| crystal | symmetry | system | method | remark | result |
|---|---|---|---|---|---|
| OH-terminated amorphous HfO<sub>2</sub> (6.7 OH nm⁻²) | - | N atom (in C11H24HfN3; bonded to H, 2 C and Hf; donating an H bond to O) of reacted HfCp(NMe2)3 (split into C9H17HfN2 (on O) and C2H7N (with H from the slab, with no bond to the surface)), adsorbed at a surface density of 0.84 × 10¹⁴ per cm² | r²SCAN on r²SCAN+rVV10 geometries | one small patch, and a learned potential made the glass; other products may be lower | Bader charge of N (ground state) -1.15 e; Bader charge of N (with the core hole, counting its charge) -1.18 e; adsorbate's gain of Bader electrons with the core hole (which overstates the charge transfer) 0.08 |
| vacant O site near the boundary between SiO<sub>2</sub> and GaN(1-100) | - | at a depth of 5.4 Å in amorphous SiO<sub>2</sub> from interface 2, 2-fold coordinated by Si | r²SCAN | one site in one model; a metastable level in HSE06; the same calculation in HSE06 missed its lab check | transition level above valence band of GaN (+2/+1) 0.42 eV |
| amorphous Ta<sub>2</sub>O<sub>5</sub> surface with an OH density of 4.7 nm⁻² | - | reaction pyridine → C5H5N(H)* (in which the surface's O-H bond parts, with what it took from the surface in brackets), slab cell with a surface area of 1.27 nm² | optB88-vdW//r²SCAN+rVV10 | r2SCAN+rVV10 missed its lab check on barriers; from a constrained structure, not a true saddle; one patch of a glass that a learned potential made; the slab has a lower form | activation barrier (from the adsorbed state) 0.26 eV; transition-state energy (relative to the separated reactants) -1.25 eV |
| the gas-phase dissociative ionization e⁻ + BCl3(py) → BCl3 + pyridine⁺ + 2 e⁻ | - | py: pyridine | r²SCAN-D4//ωB97X-D3(BJ) | not checked against measurements | thermochemical threshold energy at 0 K 9.92 eV |
| reaction Ti(N(CH3)2)2Cl* + AlH(CH3)2Cl* → TiH(N(CH3)2)2Cl* + Al(CH3)2Cl* on Al-terminated Al3Ti(110) | - | - | harmonic transition-state theory on optB88-vdW//rev-vdW-DF2 | the same calculation in rev-vdW-DF2 missed its lab check on barriers; only an estimate, as no saddle converged | log10 of the forward rate constant in s⁻¹ (200 °C, per site at unit coverages) 7.8; log10 of the forward rate constant in s⁻¹ (300 °C, per site at unit coverages) 8.5; log10 of the forward rate constant in s⁻¹ (400 °C, per site at unit coverages) 9.1 |
| clean tungsten (110) surface | - | ordered monolayer of the thiol C7H8S (R-SH → RS* + ½ H2, R = benzyl), Γ = 3.54 molecules nm⁻², 1/cell | rev-vdW-DF2 | not checked against measurements | reaction energy per molecule (from the uncoated surface and the gas, negative if favourable) -2.89 eV; reaction energy per area (from the uncoated surface and the gas, negative if favourable) -10.2 eV/nm²; work function of the uncoated surface 5.09 eV |
| Si2N2O | Cmc21 | interstitial Sn, in the lowest form on its migration path | HSE06 | not checked against measurements | lowest principal value of the elastic dipole (positive if it expands the crystal) (charge +2, Fermi level at the valence band top) 1.9 eV; middle principal value of the elastic dipole (positive if it expands the crystal) (charge +2, Fermi level at the valence band top) 2.8 eV; highest principal value of the elastic dipole (positive if it expands the crystal) (charge +2, Fermi level at the valence band top) 10.8 eV |
| electron-impact ion-pair formation of N⁺ and C⁻ from gas-phase CN | - | parent molecule: cyano radical | r²SCAN-D4//ωB97X-D3(BJ) | not checked against measurements | thermochemical threshold energy at 0 K 20.89 eV |
| freestanding Hf<sub>0.5</sub>Zr<sub>0.5</sub>O<sub>2</sub> membrane with (110) faces and 8 cation layers, derived from the tetragonal P42/nmc polymorph | - | Miller indices referred to a 3.6 × 3.6 × 5.2 Å cell, alternating Hf and Zr planes, 2 O each replaced by 2 F per surface per 26 Å² cell | one-shot HSE06 on r²SCAN+rVV10 orbitals and geometries | not checked against measurements; it may have no barrier to the lower form; only metastable | surface energy (mean of both faces, relative to the crystal and free HF and H2O at 0 K) -1.42 J/m2; energy relative to the bulk monoclinic (P21/c) phase and free HF and H2O at 0 K -163.7 meV per cation; energy change from the bare film (per O replaced by 2 F, taking up HF and giving off H2O, negative if favorable) -2.489 eV; change in ionisation energy from the bare film (from the bulk band edge, mean of both faces) 0.24 eV |
| gas-phase reaction SiEt4 + HF → SiEt3F + C2H6 | - | - | transition-state theory on ωB97M(2)//PBE0-D3(BJ) | not checked against measurements; the barrier from the reactants' complex may be much higher | log10 of the rate per molecule in s⁻¹ under 100 Pa of the co-reactant (200 °C) -14.1; log10 of the rate per molecule in s⁻¹ under 100 Pa of the co-reactant (300 °C) -11.1; log10 of the rate per molecule in s⁻¹ under 100 Pa of the co-reactant (400 °C) -9.0 |
| otherwise H-terminated Si(110) | - | reaction SbH3(g) → SbH2* + H* (dissociative adsorption) at two bonded surface atoms (bare Si and bare Si), lateral cell area of 1.25 nm² | transition-state theory on HSE06-D3(BJ)//r²SCAN+rVV10 with a CCSD(T) cluster correction | r2SCAN+rVV10 missed its lab check on barriers | log10 of the rate of crossing the barrier in s⁻¹ (from the gas at 1 Torr, per free site, 400 °C) 3.6; log10 of the rate of crossing the barrier in s⁻¹ (from the gas at 1 Torr, per free site, 600 °C) 3.3; log10 of the rate of crossing the barrier in s⁻¹ (from the gas at 1 Torr, per free site, 800 °C) 3.1; log10 of the rate of crossing the barrier in s⁻¹ (from the gas at 1 Torr, per free site, 1000 °C) 3.0; log10 of the rate constant of crossing the barrier in s⁻¹ (from the adsorbed state, 400 °C) 10.7; log10 of the rate constant of crossing the barrier in s⁻¹ (from the adsorbed state, 600 °C) 11.0 |
| Li replacing Al at the 180° (10-10) DW in wurtzite-phase AlN | - | inversion boundary IDB* with zigzag structure, defect with q = -2, periodic wall area 93 Å² per defect | PBEsol on r²SCAN+rVV10 geometries | not checked against measurements; uncorrected for its images' field, which can attract the wall | binding energy to the wall (positive if they attract) 0.248 eV; size of its energy difference between the two domains 0.000 eV |